{"compound": "Ta6WMo5", "space_group": "Immm", "method": "EAM (force field)", "bulk modulus [GPa]": 221}
{"compound": "CsRbCdNiF6", "space_group": "F-43m", "method": "MACE-MPA-0 (machine-learned potential)", "remark": "not the ground state", "bulk modulus [GPa]": 54}